Computed values

Compound & Space group & Method & Result \\
\hline
TlCeSiS4 & P-1 & r²SCAN+rVV10 & me* (DOS) 21 m_0; NC (300 K) 2.4e+21 cm⁻³; spacing of the two lowest conduction bands in the spin channel of the CBM 0.00 eV; mdh* 25 m_0; effective density of states for holes at room temperature 3.1e+21 cm⁻³; ΔE to next VB (same spin) 0.03 eV \\
cubic As4O6 & - & r²SCAN+rVV10 & me* (DOS) 4.3 m_0; NC (300 K) 2.2e+20 cm⁻³; energy separation between the two lowest conduction bands 0.00 eV; hole effective mass 5.6 m_0; mdh* 19 m_0; effective density of states for holes at room temperature 2e+21 cm⁻³ \\
C12H8AgF6N6P & P-1 & r²SCAN+rVV10 & me* (DOS) 5.2 m_0; NC (300 K) 3e+20 cm⁻³; energy separation between the two lowest conduction bands 0.54 eV; hole effective mass 1.6 m_0; mdh* 7.0 m_0; effective density of states for holes at room temperature 4.7e+20 cm⁻³ \\
C11H15N3O6 & P-1 & r²SCAN+rVV10 & me* (DOS) 15 m_0; NC (300 K) 1.4e+21 cm⁻³; energy separation between the two lowest conduction bands 0.01 eV; mdh* 17 m_0; effective density of states for holes at room temperature 1.8e+21 cm⁻³; valence-band separation Ev1 − Ev2 0.58 eV \\
Ag2CrO4 (silver chromium oxide) & Fddd & r2SCAN & me* (DOS) 1.3 m_0; NC (300 K) 3.7e+19 cm⁻³; energy separation between the two lowest conduction bands 0.65 eV; hole effective mass 1.7 m_0; mdh* 1.9 m_0; effective density of states for holes at room temperature 6.4e+19 cm⁻³ \\
NaAgAs2O6 & C2/c & r2SCAN & me* (DOS) 0.45 m_0; NC (300 K) 7.6e+18 cm⁻³; energy separation between the two lowest conduction bands 1.59 eV; hole effective mass 8.8 m_0; mdh* 8.9 m_0; effective density of states for holes at room temperature 6.7e+20 cm⁻³ \\
PtScF6 & P-1 & r2SCAN & me* (DOS) 7.8 m_0; NC (300 K) 5.5e+20 cm⁻³; spacing of the two lowest conduction bands in the spin channel of the CBM 0.04 eV; hole effective mass 23 m_0; mdh* 16 m_0; effective density of states for holes at room temperature 1.5e+21 cm⁻³ \\
SrBiCuS3 (strontium bismuth copper sulfide) & Pnma & r2SCAN & me* (DOS) 1.5 m_0; NC (300 K) 4.6e+19 cm⁻³; energy separation between the two lowest conduction bands 0.00 eV; hole effective mass 1.8 m_0; mdh* 2.0 m_0; effective density of states for holes at room temperature 7e+19 cm⁻³ \\
Ge4SeS3 & Pm & r²SCAN+rVV10 & me* (DOS) 0.92 m_0; NC (300 K) 2.2e+19 cm⁻³; energy separation between the two lowest conduction bands 0.18 eV; hole effective mass 0.42 m_0; mdh* 1.1 m_0; effective density of states for holes at room temperature 2.8e+19 cm⁻³ \\
Zn2Ta2O7 (zinc tantalum oxide) & C2/m & r2SCAN & me* (DOS) 1.5 m_0; NC (300 K) 4.5e+19 cm⁻³; energy separation between the two lowest conduction bands 0.90 eV; hole effective mass 3.4 m_0; mdh* 5.4 m_0; effective density of states for holes at room temperature 3.2e+20 cm⁻³ \\
Zr-umbite (K2ZrSi3O9·H2O) & - & r2SCAN & me* (DOS) 0.61 m_0; NC (300 K) 1.2e+19 cm⁻³; energy separation between the two lowest conduction bands 0.16 eV; hole effective mass 10 m_0; mdh* 9.9 m_0; effective density of states for holes at room temperature 7.8e+20 cm⁻³ \\
KLiSeF6 & P312 & r2SCAN & me* (DOS) 1.8 m_0; NC (300 K) 6.3e+19 cm⁻³; energy separation between the two lowest conduction bands 0.61 eV; hole effective mass 22 m_0; mdh* 28 m_0; effective density of states for holes at room temperature 3.6e+21 cm⁻³ \\
La6MgGe2Se14 & P3 & r²SCAN+rVV10 & me* (DOS) 1.5 m_0; NC (300 K) 4.6e+19 cm⁻³; energy separation between the two lowest conduction bands 0.29 eV; hole effective mass 0.62 m_0; mdh* 0.72 m_0; effective density of states for holes at room temperature 1.5e+19 cm⁻³ \\
Rb2CoCrS4 & Fddd & r²SCAN+rVV10 & me* (DOS) 4.8 m_0; NC (300 K) 2.6e+20 cm⁻³; spacing of the two lowest conduction bands in the spin channel of the CBM 0.00 eV; energy of the opposite-spin conduction band minimum above the CBM 1.17 eV; hole effective mass 4.1 m_0; mdh* 8.5 m_0 \\
NaLiHgSe2 (sodium lithium mercury selenide) & C2/m & r²SCAN+rVV10 & me* (DOS) 0.18 m_0; NC (300 K) 1.9e+18 cm⁻³; energy separation between the two lowest conduction bands 1.65 eV; hole effective mass 0.56 m_0; mdh* 1.6 m_0; effective density of states for holes at room temperature 5.2e+19 cm⁻³ \\
La4Cu6MnS10 (lanthanum copper manganese sulfide) & P-1 & r2SCAN & me* (DOS) 7.0 m_0; NC (300 K) 4.6e+20 cm⁻³; spacing of the two lowest conduction bands in the spin channel of the CBM 0.01 eV; hole effective mass 1.7 m_0; mdh* 1.7 m_0; effective density of states for holes at room temperature 5.7e+19 cm⁻³ \\
Li2GeAt4 & C2/m & r²SCAN+rVV10 & me* (DOS) 0.27 m_0; NC (300 K) 3.4e+18 cm⁻³; energy separation between the two lowest conduction bands 0.88 eV; hole effective mass 0.82 m_0; mdh* 1.4 m_0; effective density of states for holes at room temperature 4.3e+19 cm⁻³ \\
clinopyroxene ZnSiO3 & C2/c & r2SCAN & me* (DOS) 0.43 m_0; NC (300 K) 7e+18 cm⁻³; energy separation between the two lowest conduction bands 2.71 eV; hole effective mass 4.1 m_0; mdh* 4.5 m_0; effective density of states for holes at room temperature 2.4e+20 cm⁻³ \\
CuMgInTe3 & Cm & r²SCAN+rVV10 & me* (DOS) 0.13 m_0; NC (300 K) 1.2e+18 cm⁻³; energy separation between the two lowest conduction bands 1.60 eV; hole effective mass 0.55 m_0; mdh* 1.3 m_0; effective density of states for holes at room temperature 3.6e+19 cm⁻³ \\
Rb2Ag2ZrSe3S & P1 & r²SCAN+rVV10 & me* (DOS) 0.41 m_0; NC (300 K) 6.5e+18 cm⁻³; energy separation between the two lowest conduction bands 0.56 eV; hole effective mass 0.98 m_0; mdh* 2.3 m_0; effective density of states for holes at room temperature 8.9e+19 cm⁻³ \\
Rb2TeI4Br2 & C2/m & r²SCAN+rVV10 & me* (DOS) 0.49 m_0; NC (300 K) 8.6e+18 cm⁻³; energy separation between the two lowest conduction bands 0.90 eV; hole effective mass 1.6 m_0; mdh* 4.5 m_0; effective density of states for holes at room temperature 2.4e+20 cm⁻³ \\
CaMg(TeO3)2 & C2/c & r2SCAN & me* (DOS) 3.7 m_0; NC (300 K) 1.8e+20 cm⁻³; energy separation between the two lowest conduction bands 0.00 eV; hole effective mass 2.2 m_0; mdh* 2.2 m_0; effective density of states for holes at room temperature 8.4e+19 cm⁻³ \\
Mn3F10 (manganese fluoride) & P-1 & r²SCAN+U & me* (DOS) 4.7 m_0; NC (300 K) 2.5e+20 cm⁻³; spacing of the two lowest conduction bands in the spin channel of the CBM 0.27 eV; hole effective mass 0.77 m_0; mdh* 1.3 m_0; effective density of states for holes at room temperature 3.9e+19 cm⁻³ \\
Cs4PbCd3Cl12 & Im-3m & r²SCAN+rVV10 & me* (DOS) 2.9 m_0; NC (300 K) 1.2e+20 cm⁻³; energy separation between the two lowest conduction bands 0.58 eV; hole effective mass 0.59 m_0; mdh* 0.58 m_0; effective density of states for holes at room temperature 1.1e+19 cm⁻³ \\